DFT results

formula, case, theory, remark, result
α-cristobalite SiO2(101) with 4.9 single silanols per nm², "reaction O-GaEt2* + NH3 → O-GaEt(NH2)* + C2H6 (co-reactant's ligand exchange; following O-H* + GaEt3 → O-GaEt2* + C2H6; the grafted Ga is bonded to one O and one OH of the surface), 1.63 nm² cell", transition-state theory on rev-vdW-DF2//r2SCAN+rVV10, r2SCAN+rVV10 missed its lab check on barriers, log10(k/s⁻¹) from the adsorbed state at 400 °C 4.3
"Si(100)-2×1 saturated with coadsorbed NH₂ and H (one pair per dimer, all NH₂ on one side of the row)", "reaction N-H* + SiH(NMe2)3 → N-SiH(NMe2)2* + HNMe2 (first ligand exchange), 1.18 nm² supercell", transition-state theory on HSE06-D3(BJ)//r2SCAN+rVV10, r2SCAN+rVV10 missed its lab check on barriers, log10(k/s⁻¹) from the adsorbed state at 100 °C -4.8; log10(k/s⁻¹) from the adsorbed state at 200 °C -1.3; log10(k/s⁻¹) from the adsorbed state at 300 °C 1.0; log10(k/s⁻¹) from the adsorbed state at 400 °C 2.5
otherwise H-saturated Si(001)(2×1), "reaction GeH4(g) → GeH3* + H* (dissociative adsorption) at the two atoms of one dimer (bare Ge and bare Ge), 2.36 nm² surface cell", transition-state theory on HSE06-D3(BJ)//r2SCAN+rVV10, r2SCAN+rVV10 missed its lab check on barriers, log10(k/s⁻¹) from the adsorbed state at 800 °C 9.6; log10(k/s⁻¹) from the adsorbed state at 1000 °C 10.0